At the r²SCAN+rVV10 level, Bi2YO4Cl (P4/mmm) shows a formation energy per atom of -2.3 eV/atom.
At the DFT-PBE level, Os2TaTi (Fm-3m) shows a formation energy per atom of -0.5 eV/atom.
At the r²SCAN+rVV10 level, metaboric acid (P4_1) shows a net spin moment of 0.0 Bohr magnetons per atom.
At the DFT (r2SCAN) level, IrSi3P3 (Cm) shows a V/N of 17 A^3/atom.
According to DFT (r2SCAN), Al2YSi2 (P-3m1) has a calculated Eg of 0.0 eV. In the lab, it shows a band gap of 0 eV (CaAl2Si2 type, a metal, no gap).
At the DFT (r2SCAN) level, Rh2LuB2 (Fddd) shows a theoretical density of 9.59 g/cm³, an E_coh of 6.22 eV/atom and a DOS at EF of 0.355 per eV per atom.
According to DFT (r2SCAN), MnFeGaGe2 (P3m1) has a V/N of 15 A^3/atom.
At the HSE06+D3 level, Rb2GeBr6 (Fm-3m) shows a net spin moment of 0.0 Bohr magnetons per atom.
According to HSEsol, MgTl2SiTe4 (I-42m) has a calculated minimum vertical gap between the valence and conduction bands of 0.90 eV, a theoretical density of 6.63 g/cm³ and a signed distance to the hull of all other phases (positive above) of -17 meV atom⁻¹.
At the DFT (r2SCAN) level, barium zincate (I-42d) shows a formation energy per atom of -2.2 eV/atom.
At the DFT (r2SCAN) level, indium sulfide bromide (P2_1/m) shows an ε_elec from r2SCAN of 4.65.
According to r²SCAN+rVV10, TaCuCs2S4 (C2) has a theoretical density of 4.42 g/cm³, a signed distance to the hull of all other phases (positive above) of -18 meV atom⁻¹ and an E_coh of 4.61 eV/atom.
At the rev-vdW-DF2 level, ordered AsSe0.5S0.5 (P1) shows a V/N of 24 A^3/atom.
According to hybrid DFT (HSE06), La3KP2S2 (R-3m) has a calculated Eg of 1.1 eV.
At the DFT (r2SCAN) level, Sr3SiO5 (I4/mcm) shows a theoretical density of 4.83 g/cm³, a signed distance to the hull of all other phases (positive above) of 11 meV atom⁻¹ and an E_coh of 5.91 eV/atom.
According to r²SCANh, LiCsS (P6_3/mmc) has a formation energy per atom of -1.3 eV/atom.
According to r²SCAN with spin-orbit coupling, by independent particles and with the shift to HSE06's gap, at long wavelengths, CuKTe (P6_3/mmc) (gap: HSE06, wavelength: 589, thickness: 500) has a long-wavelength refractive index (IPA + SOC) of 2.48 and a Δn(ω→0) (IPA+SOC) of 0.560.
At the r²SCAN+rVV10 level, Tl2CuAuTe2 (Pmn21) shows a shear modulus μ of 16 GPa and a Young's modulus of 44 GPa.
According to r²SCAN+U, Na3Cr2Ti3O10 (P2/m) has a V/N of 11 A^3/atom.
At the r²SCAN+U level, MnNi2Mg2F10 (P4_2/mnm) shows a theoretical density of 3.98 g/cm³.
At the r²SCAN+rVV10 level, CrRbI3 (P-1) shows a theoretical density of 4.58 g/cm³ and an E_coh of 2.79 eV/atom.
At the r²SCAN+rVV10 level, SnCu2Te3 (Imm2) shows a V/N of 28 A^3/atom.
According to r²SCAN+rVV10, CdI2-type vanadium diiodide (P-3m1) has a calculated monolayer Eg,dir − Eg of 0.00 eV, an IP of the freestanding monolayer of 5.27 eV, a vacuum-level shift from one side of a freestanding layer to the other of 0.00 eV, a calculated bandgap difference ΔEg (isolated layer minus bulk crystal) of 0.11 eV and a total magnetic moment per area of an isolated single layer of 0 μB per nm².
According to DFT-PBE, SnNi2Sc2Te (P-4m2) has a V/N of 19 A^3/atom.